Calculated properties

According to r2SCAN, an In atom (with a share of the trapped electrons; neighbours O at 2.19, 2.28, 2.34 and 2.63 Å; nearest metal In at 3.36 Å; 1.83 Å from the defect) at an O vacancy (charge 0; the missing O was bonded to 2 In and 2 Zn; nearest metals In at 1.8 Å, In at 2.2 Å, Zn at 2.4 Å, Zn at 3.0 Å and Zn at 3.4 Å) in a-In–Ga–Zn–O with cation ratio In:Ga:Zn = 1:1:4 (remark: such values missed their lab check, which had only other elements; a learned potential made the glass; it may ionize in a larger cell) has a ¹¹⁵In C_Q of 301 MHz and an EFG asymmetry parameter η of 0.52.

According to harmonic transition-state theory on r²SCAN+rVV10//rev-vdW-DF2, SiH$_{3}$I* -> SiH$_{2}$I* + H* on PtSi(011) with Si termination, in the b < a < c setting (remark: the same calculation in rev-vdW-DF2 missed its lab check on barriers) has a log10(k$_{1}$/s⁻¹), forward step, T = 200 °C of 8.4, a log10(k$_{1}$/s⁻¹), forward step, T = 300 °C of 9.0, a log10(k$_{1}$/s⁻¹), forward step, T = 400 °C of 9.5, a log10(k$_{rev}$/s⁻¹) at 300 °C, per site at unit coverages of -3.8 and a base-10 logarithm of the reactive sticking coefficient at 300 °C of -2.0.

At the r2SCAN level, an O atom (bonded to 1 Ga and 2 Zn; 2.56 Å from the defect) at interstitial H (charge +1; as a hydroxyl; nearest metals Ga at 2.4 Å, Zn at 2.4 Å, Zn at 2.6 Å, Ga at 3.2 Å and Zn at 3.4 Å) in amorphous In-Ga-Zn oxide (In:Ga:Zn = 1:3:6) (remark: such values missed their lab check; a learned potential made the glass) shows a ¹⁷O quadrupolar coupling constant C_Q of 5.41 MHz and an EFG asymmetry parameter η of 0.78.

According to ωB97M-V/SMD//B3LYP-D4 with no outer waters, the aqueous conversion of [MnF2(H2O)4] (octahedral, sextet) to [MnF2(H2O)2] (tetrahedral, sextet) (H₂O(l) used to balance the equation) (remark: not checked against measurements) has a standard Gibbs energy change (ΔG°, 25 °C) of 4.8 kJ/mol.

According to r2SCAN, a periodically ordered alloy containing 1 Sn_Si per 16 Si lattice sites in Si [Fd-3m, #227] (Si$_{15}$Sn (F-43m), uncharged cell, stretched in the [111] direction with all other strains free to relax) has a d(Si–Si) (most elongated Si–Si bond, tensile strain ε = 12.5%) of 2.680 Å, a d(Si–Si) (most elongated Si–Si bond, tensile strain ε = 15%) of 2.771 Å, a d(Si–Si) (most elongated Si–Si bond, tensile strain ε = 17.5%) of 2.892 Å, a d(Si–Si) (most elongated Si–Si bond, tensile strain ε = 20%) of 3.014 Å and a d(Si–Si) (most elongated Si–Si bond, tensile strain ε = 22.5%) of 3.316 Å.

According to rev-vdW-DF2//r²SCAN+rVV10, the reaction Hf(acac)* + 3 F* → HfF3(acac)(g) at the added Hf atom (originally bonded to 6 F) on (100) HfF$_{4}$ with one additional HfF$_{4}$ unit (lateral cell area of 1.52 nm²) (remark: not checked against measurements) has a ΔE$_{des}$ of the etch product of 2.17 eV.

According to HSE06, orthorhombic yttrium rhodium silicide (Y$_{3}$Rh$_{2}$Si$_{3}$) [Cmcm, #63] (r2SCAN-relaxed structure, a < b < c) has an areal ballistic conductance for transport normal to the (111) plane of 0.300 ×10¹⁵ S/m².

According to RPBE, Ru at the Cu(111)/TaN(0001) coincidence interface with Ta-terminated WC-type TaN (one solute per 0.66 nm² of interface, lattice-matched at 4:3 surface cells with a 30° twist, mismatch strain of -0.6% and -0.6% taken up by TaN) (remark: the same calculation in r2SCAN missed its lab check; an idealized interface, with no sites tried inside the TaN; the conductor would break within itself first) has an effect of solute on work of separation, per solute atom, Rice-Wang (positive = cohesion-enhancing, negative = embrittling), Cu-side fracture surface carrying the solute of 1.15 eV.

At the r2SCAN level, the Σ75 (7-51)[11-2] symmetric tilt grain boundary in rock-salt TiC (remark: not checked against measurements) shows a work of decohesion to relaxed, pristine free surfaces of 5.13 J/m2 and a bulk work of separation W$_{sep}$ for the same planes as the GB of 7.50 J/m2.

According to PBE0-D3(BJ)//ωB97X-D3(BJ), the gas-phase dissociative electron attachment e⁻ + IrFCl → IrF⁻ + Cl (remark: not checked against measurements) has a thermodynamic threshold energy at 0 K of 2.42 eV.

At the B2GP-PLYP-D3(BJ)//ωB97X-D3(BJ) level, the gas-phase dissociative ionization e⁻ + CF3COMe → CF3CO⁺ + CH3 + 2 e⁻ (parent molecule: 1,1,1-trifluoroacetone) (remark: this method's mean absolute error is over its lab check's limit) shows a thermodynamic threshold energy at 0 K of 12.30 eV.

At the ωB97M-V/SMD//B3LYP-D4 level, the aqueous cleavage of the Ge-Si bond of GeH(SiH3)2-SiH3 (a cluster model of SiGe) by HF2⁻ (3 further explicit waters, etchant at 1 mol/L, direct path with no adduct) (remark: this method missed its lab check; ωB97M-V's barriers for Ge and SiGe are far above those from measured etch rates) shows a gas-phase electronic energy term in the Gibbs free energy barrier ΔG‡ at 25 °C of 65.9 kJ/mol, a contribution of implicit solvation to the free energy of activation at 25 °C of 52.8 kJ/mol, a ΔZPVE term in ΔG‡ (25 °C) of -2.8 kJ/mol, a finite-temperature enthalpy correction to the Gibbs free energy barrier (without ZPVE) at 25 °C of 2.9 kJ/mol and an activation entropy term −TΔS‡ at 25 °C of 48.5 kJ/mol.